{"formula": "monoclinic O6 Sn2 V1", "sg": "C2/m, #12", "xc": "DFT-PBEsol", "Voigt–Reuss–Hill shear modulus [GPa]": 57.35, "VRH-averaged elastic modulus E [GPa]": 151.1, "largest normal-mode wavenumber at the simulation cell's Brillouin-zone center [cm-1]": 749.1, "highest spin moment of any atom [μ_B]": 0.843, "mixing energy relative to SnO2 and VO2 in the C2/m structure [meV atom⁻¹]": 58.73, "Poisson's ratio (Voigt–Reuss–Hill average)": 0.318}
{"formula": "tetragonal In4 Pd5 Zr1", "sg": "P4/mmm, #123", "xc": "DFT-r2SCAN", "mean atomic volume [Å³/atom]": 17.8}
{"formula": "Ge2Si2C", "sg": "Imm2", "case": "(100) surface, 7.1 Å film", "xc": "DFT-PBEsol", "remark": "doubtful: the cells may differ in a second way, such as a distortion that only some of them made, so their differences needn't come from the stated change", "DOS within ~0.2 eV of E_F [states/eV per atom]": 0.222}
{"formula": "tetragonal Be1 Sb2 Si1", "sg": "I-42d, #122", "xc": "DFT-PBEsol", "remark": "doubtful", "low-frequency dielectric constant": 14.2}
{"formula": "tetragonal In1 Mg3 Pd2(1 1 0) surface", "sg": "P4/mmm, #123", "case": "8.7 Å thick", "xc": "DFT-r2SCAN", "DOS within ~0.2 eV of E_F [states/eV per atom]": 0.429}
{"formula": "tetragonal Ca1 N1 Ni1 P1(1 0 0) surface", "sg": "P4/nmm, #129", "case": "5.4 Å thick", "xc": "DFT (LDA)", "calculated band gap E_g [eV]": 0.00}
{"formula": "NiSn3", "sg": "P63/m", "case": "(10-10) surface, 12.2 Å film", "xc": "DFT-HSE06", "DOS within ~0.2 eV of E_F [states/eV per atom]": 0.335}
{"formula": "monoclinic Ba1 S3 Se3 Ta2", "sg": "Cm, #8", "xc": "optB88-vdW", "hole conductivity effective mass (directional harmonic mean) [m₀]": 0.823}
{"formula": "tetragonal Cu2 La1 Lu1 O2 Se2", "sg": "P4mm, #99", "case": "point defect F_O, 1-in-8 replacement", "xc": "r2SCAN+D3(BJ)-ATM", "calculated width of the largest electronic gap close to E_F [eV]": 1.538, "calculated gap between the highest occupied and lowest unoccupied levels [eV]": 0.000}
{"formula": "orthorhombic As1 In2 N1(1 1 0) surface", "sg": "Pmc21, #26", "case": "10.1 Å thick", "xc": "DFT-PBEsol", "calculated lowest direct band-gap energy E_dir [eV]": 0.672}
{"formula": "tetragonal B1 Ir1 N1 Sr1", "sg": "P4/nmm, #129", "xc": "MACE-MPA-0 (machine-learned potential)", "stiffness matrix element C44 [GPa]": 25.24, "Poisson's ratio (Voigt–Reuss–Hill average)": 0.321, "longitudinal wave speed c_L in a polycrystal [km s⁻¹]": 4.372, "S-wave velocity of the polycrystalline material [km s⁻¹]": 2.244, "Debye temperature derived from elastic moduli [K]": 307.6}
{"formula": "tetragonal Mg1 Ru2 Sc3(1 1 0) surface", "sg": "P4/mmm, #123", "case": "9.1 Å thick", "xc": "vdW-DF2", "remark": "doubtful", "DOS within ~0.2 eV of E_F [states/eV per atom]": 0.851}
{"formula": "monoclinic Al2 Cu4 Ni1(0 1 0) surface", "sg": "Cm, #8", "case": "7.1 Å thick", "xc": "EAM (force field)", "surface energy per unit area [J m-2]": 1.47}
{"formula": "IrNi7GeSi7", "sg": "Pm", "case": "Zn substituting for Ni (site 7 of 7), 1 in 14", "xc": "r2SCAN+rVV10", "energy of substitution [eV]": 1.84}
{"formula": "tetragonal Br2 Cl4 K2 Mn1(1 0 1) surface", "sg": "I4/mmm, #139", "case": "5.7 Å thick", "xc": "DFT-HSE06", "E_vac − E_CBM [eV]": 5.55}
{"formula": "tetragonal Li1 N2 U1(0 0 1) surface", "sg": "I41/amd, #141", "case": "11.0 Å thick", "xc": "DFT-HSE06", "E_vac − E_VBM [eV]": 3.10}
{"formula": "InAsF6", "sg": "R-3", "case": "(11-20) surface, 3.8 Å film", "xc": "DFT-HSE06", "calculated band gap E_g [eV]": 5.65}
{"formula": "monoclinic Hf2 S1 Te3", "sg": "C2/m, #12", "xc": "HSE12", "remark": "doubtful", "calculated band gap E_g [eV]": 0.24}
{"formula": "orthorhombic Mo1 Nb2 S8 V1", "sg": "Pmm2, #25", "case": "point defect As_S (next to 1 Mo and 2 Nb), dopant: As, 12.5%", "xc": "HSE06+D3(BJ)", "remark": "doubtful: the cells may be in different spin or electronic states, so their differences needn't come from the stated change", "total magnetization of the cell [μ_B]": 1.334}
{"formula": "Co2Ni3Cu", "sg": "P-3m1", "xc": "MACE-MPA-0 (machine-learned potential)", "lowest optical-branch frequency at the BZ center (negative for an imaginary mode) [cm-1]": 111.3}
{"formula": "YRh4Ga6", "sg": "P-6m2", "case": "Pt substituting for Rh (9-fold site), 1 in 12", "xc": "DFT-r2SCAN", "lattice parameter a [Å]": 7.363, "cell parameter along the c axis [Å]": 3.789, "average nearest-neighbor distance at the 9-coordinate dopant site [Å]": 2.636, "per-atom volume change ΔV/V_0 [%]": 0.312}
{"formula": "orthorhombic As1 B4 P1 Sb2", "sg": "Pmm2, #25", "case": "point defect S_As, 1-in-8 replacement", "xc": "PET-OMAD-S+D3(BJ) (machine-learned potential)", "energy of substitution [eV]": 0.36}
{"formula": "MgCuAs", "sg": "P3m1", "xc": "HSE12s", "calculated band gap E_g [eV]": 0.00}
{"formula": "orthorhombic Ba1 Ga2 Se4", "sg": "Cccm, #66", "xc": "r2SCAN+D3(BJ)", "m_e* [m₀]": 0.37}
{"formula": "tetragonal Al5 Pd1 Rh4", "sg": "P4/mmm, #123", "xc": "DFT-PBEsol", "DOS within ~0.4 eV of E_F [states/eV per atom]": 0.305}
{"formula": "Zr2PdGa", "sg": "P4/mmm", "case": "Al substituting for Ga, 25% Al", "xc": "r2SCAN+SOC", "DOS within ~0.4 eV of E_F [states/eV per atom]": 0.733}
{"formula": "triclinic Cd4 Cs1 O2 Rb3 Se4", "sg": "P1, #1", "xc": "SevenNet-0 (machine-learned potential)", "bulk modulus B [GPa]": 20}
{"formula": "tetragonal InTe", "sg": "I4/mcm", "case": "Zn substituting for In (4-fold site), 1 in 16", "xc": "DFT-r2SCAN", "remark": "doubtful", "energy of substitution [eV]": 0.35}
{"formula": "Br6 Ga2 Ra1", "case": "2D slab", "xc": "DFT-PBEsol", "E_vac − E_VBM [eV]": 6.81}
{"formula": "monoclinic Bi2 Fe1 Hf1 O6", "sg": "P21/c, #14", "case": "point defect Pb_Bi, 1-in-8 replacement", "xc": "DFT-r2SCAN", "total magnetization of the cell [μ_B]": 17, "highest spin moment of any atom [μ_B]": 3.752}
{"formula": "tetragonal Pd5 Zr3(1 1 0) surface", "sg": "P4/mmm, #123", "case": "9.7 Å thick", "xc": "DFT-PBEsol", "work function Φ [eV]": 4.17}
{"formula": "monoclinic Ge2 Te1", "sg": "P21/m, #11", "xc": "SCAN+rVV10", "DOS within ~0.4 eV of E_F [states/eV per atom]": 0.148}